Calculated properties

MACE-MPA-0 (machine-learned potential) run on Bi2Te2Se, sheet finished: lowest zone-center optical phonon frequency (negative if imaginary) = 35.48 cm-1
PET-OMAD-S (machine-learned potential) run on NbGa2 (P6/mmm) finished: lowest zone-center optical phonon frequency (negative if imaginary) = 81.06 cm-1
PET-OMat-S (machine-learned potential) run on ScGa2Al3N6 (P3m1) finished: lowest zone-center optical phonon frequency (negative if imaginary) = 77.94 cm-1
PET-MAD-S 1.6 (machine-learned potential) run on ZnCdGa4Se8 (C2) finished: lowest zone-center optical phonon frequency (negative if imaginary) = 43.34 cm-1
PBE+D3(BJ) run on ordered GaTe0.5Se0.5 (R3m) finished: lowest zone-center optical phonon frequency (negative if imaginary) = 49.26 cm-1
r²SCAN run on natrite (Na2CO3), +1.5% isotropic strain within the (001) plane finished: lowest zone-center optical phonon frequency (negative if imaginary) = -54.63 cm-1, mean clamped-ion dielectric constant = 2.265, directionally averaged long-wavelength refractive index = 1.505; vs measured: unstrained Na2CO3 (C2/m): refractive index = 1.535 (powder)
Stillinger-Weber (force field) run on Zn4SSeTe2 (P3m1) finished: lowest zone-center optical phonon frequency (negative if imaginary) = 27.26 cm-1
PET-OMat-S (machine-learned potential) run on WTiSi2 (Pmc21) finished: lowest zone-center optical phonon frequency (negative if imaginary) = 100.6 cm-1
PET-OMAD-S+D3(BJ) (machine-learned potential) run on CdHg2SeTe2 (P3m1), +3.6% shear, axes [1-100] and [11-20] finished: lowest zone-center optical phonon frequency (negative if imaginary) = 12.65 cm-1
PBE+D3(BJ) run on Al4TeSe2S (P3m1) finished: lowest zone-center optical phonon frequency (negative if imaginary) = 22.74 cm-1
GFN1-xTB (tight binding) run on ZrV4N5 (Immm) (remark: doubtful: it relaxed to a cell whose proportions differ from the given one's by over 8%) finished: lowest zone-center optical phonon frequency (negative if imaginary) = -60.54 cm-1
LDA run on SnSi2Ge3 (I-4m2), +2% isotropic strain within the (001) plane finished: lowest zone-center optical phonon frequency (negative if imaginary) = 67.80 cm-1
PET-OMAD-S (machine-learned potential) run on As2Se5 (Fdd2) finished: lowest zone-center optical phonon frequency (negative if imaginary) = 21.62 cm-1
LDA run on Zn2AsBr (R3m) finished: lowest zone-center optical phonon frequency (negative if imaginary) = 32.15 cm-1
GGA-PBE run on ScSi2NbO8 (I-4m2), on the lattice of LuSi2NbO8 finished: lowest zone-center optical phonon frequency (negative if imaginary) = 161.4 cm-1, mean clamped-ion dielectric constant = 4.769, directionally averaged long-wavelength refractive index = 2.184, birefringence (ne − no) = 0.086
MACE-MPA-0 (machine-learned potential) run on ZnCuRh4O8 (F-43m) finished: lowest zone-center optical phonon frequency (negative if imaginary) = 113.1 cm-1